{"formula": "CaPb₄S₅", "sg": "No. 71", "xc": "PET-OMat-S (machine-learned potential)", "V/N [Å3/atom]": 26.4}
{"formula": "AgCl₆Na₂Sb", "sg": "No. 146", "case": "Mg_Ag, 1 out of 4", "xc": "DFT-PBEsol", "remark": "doubtful", "substitution energy [eV]": -1.76}
{"formula": "Zr2MoN3", "sg": "C2/m", "xc": "DFT-r2SCAN", "near-Fermi-level density of states (DOS, window half-width ≈ 0.4 eV) [states/eV per atom]": 0.302}
{"formula": "CsSnGaF6", "sg": "P1", "case": "neutral H interstitial, 27-atom cell", "xc": "DFT-r2SCAN", "total magnetization of the cell [μ_B]": 1, "highest spin magnetic moment among all atomic sites [μ_B]": 0.374}